First-principles data

## InGaZnO4 in the amorphous state, O atom (neighbours Ga at 1.81 Å (which has 4 O), Zn at 1.96 Å (4 O), Zn at 1.96 Å (4 O); 2.81 Å from the defect) at an O vacancy (charge 0; the missing O was bonded to 1 In, 1 Ga and 2 Zn; nearest metals In at 1.7 Å, Ga at 1.7 Å, Zn at 2.4 Å, Zn at 2.8 Å and In at 3.6 Å)
LAK with a full core hole on r²SCAN geometries results
remark: such values missed their lab check; a learned potential made the glass
ΔE_onset (O K-edge XAS, relative to the same atom without the defect): -0.48 eV
O K-edge NEXAFS centroid shift referenced to the same atom without the defect: 0.43 eV

## amorphous In-Ga-Zn-O (In:Ga:Zn = 1:1:4), O atom (of a hydroxyl; neighbours Ga at 1.88 Å (which has 4 O), Zn at 2.05 Å (5 O), Zn at 2.24 Å (5 O); H at 1.010 Å; 1.01 Å from the defect) at interstitial H (charge +1; as a hydroxyl; nearest metals Zn at 2.3 Å, Ga at 2.4 Å, Ga at 2.7 Å, Zn at 2.8 Å and Zn at 3.2 Å)
LAK with a full core hole on r²SCAN geometries results
remark: such values missed their lab check; a learned potential made the glass; includes a lasting rearrangement of the glass
ΔE_onset (O K-edge XAS, relative to the same atom without the defect): 1.90 eV
O K-edge NEXAFS centroid shift referenced to the same atom without the defect: 1.13 eV